{"compound": "vacant O site in low-density amorphous InGaZnO4 (mass density 5.24 g/cm³)", "method": "HSE06 (relaxed in HSE06) + transition-state theory with r2SCAN prefactors", "remark": "a learned potential made the glass; not checked against measurements", "σ(Ea) of the defect diffusivity across samples, q = +2, T = 100–400 °C [eV]": 0.25}